When the (110) surface of LuNiP [F-43m] (10.2 Å film) is calculated with PBEsol, the average nearest-neighbor distance ⟨d_NN⟩ is 2.430 Å, the height difference between the highest and lowest nuclei in the film is 8.480 Å and the smallest interatomic separation is 2.344 Å.

We ran PBEsol on rock-salt indium monotelluride (001) (9.2 Å slab) and found that its average nearest-neighbor distance ⟨d_NN⟩ is 3.048 Å, its height difference between the highest and lowest nuclei in the film is 6.498 Å and its smallest interatomic separation is 3.020 Å.

When the (001) surface of PdSeS [P21/c] (8.5 Å film) is calculated with PBEsol, the average nearest-neighbor distance ⟨d_NN⟩ is 2.274 Å, the height difference between the highest and lowest nuclei in the film is 6.314 Å and the smallest interatomic separation is 2.047 Å.

We ran PBE on orthorhombic PbSiGe₂ (100) [#31] (6.3 Å slab) and found that its average nearest-neighbor distance ⟨d_NN⟩ is 2.506 Å, its height difference between the highest and lowest nuclei in the film is 5.205 Å and its smallest interatomic separation is 2.402 Å.

We ran PBE on hexagonal AgAl (11-20) [#187] (6.0 Å slab) and found that its average nearest-neighbor distance ⟨d_NN⟩ is 2.660 Å, its height difference between the highest and lowest nuclei in the film is 4.176 Å and its smallest interatomic separation is 2.657 Å.

When the (110) surface of SnSiO4 [C2221] (10.2 Å film) is calculated with PBEsol, the average nearest-neighbor distance ⟨d_NN⟩ is 1.698 Å, the height difference between the highest and lowest nuclei in the film is 7.845 Å and the smallest interatomic separation is 1.604 Å.

When orthorhombic InAl₄P₃As₂ (100) [#44] (8.0 Å slab) is calculated with PBEsol, the average nearest-neighbor distance ⟨d_NN⟩ is 2.383 Å, the height difference between the highest and lowest nuclei in the film is 6.932 Å and the smallest interatomic separation is 2.332 Å.

We ran PBE on orthorhombic Ga₂AlNAs₂ (010) [#44] (3.8 Å slab) and found that its average nearest-neighbor distance ⟨d_NN⟩ is 2.156 Å, its height difference between the highest and lowest nuclei in the film is 3.701 Å and its smallest interatomic separation is 1.883 Å.

When arsenopyrite-type RuSbTe (001) [#14] (9.1 Å slab) is calculated with PBEsol, the average nearest-neighbor distance ⟨d_NN⟩ is 2.526 Å, the height difference between the highest and lowest nuclei in the film is 7.012 Å and the smallest interatomic separation is 2.479 Å.

We ran PBE on tetragonal In₃AsP₂ (110) [#99] (11.3 Å slab) and found that its average nearest-neighbor distance ⟨d_NN⟩ is 2.597 Å, its height difference between the highest and lowest nuclei in the film is 9.111 Å and its smallest interatomic separation is 2.329 Å.

When wurtzite mercury sulfide (10-10) (11.0 Å slab) is calculated with PBE, the average nearest-neighbor distance ⟨d_NN⟩ is 2.524 Å, the height difference between the highest and lowest nuclei in the film is 9.013 Å and the smallest interatomic separation is 2.458 Å.

When monoclinic WGeSi (010) [#8] (6.9 Å slab) is calculated with PBEsol, the average nearest-neighbor distance ⟨d_NN⟩ is 2.545 Å, the height difference between the highest and lowest nuclei in the film is 4.964 Å and the smallest interatomic separation is 2.491 Å.

We ran PBEsol on hexagonal sodium antimonide (0001) (14.2 Å slab) and found that its average nearest-neighbor distance ⟨d_NN⟩ is 3.089 Å, its height difference between the highest and lowest nuclei in the film is 12.36 Å and its smallest interatomic separation is 3.065 Å.

We ran PBE on rock-salt tantalum carbide (001) [#225] (9.0 Å slab) and found that its average nearest-neighbor distance ⟨d_NN⟩ is 2.139 Å, its height difference between the highest and lowest nuclei in the film is 6.824 Å and its smallest interatomic separation is 2.052 Å.

When gamma-stannous fluoride (001) (10.3 Å slab) is calculated with PBEsol, the average nearest-neighbor distance ⟨d_NN⟩ is 2.089 Å, the height difference between the highest and lowest nuclei in the film is 8.084 Å and the smallest interatomic separation is 2.062 Å.

When monoclinic Ni₂AuAg (010) [#12] (8.3 Å slab) is calculated with PBE, the average nearest-neighbor distance ⟨d_NN⟩ is 2.548 Å, the height difference between the highest and lowest nuclei in the film is 7.170 Å and the smallest interatomic separation is 2.413 Å.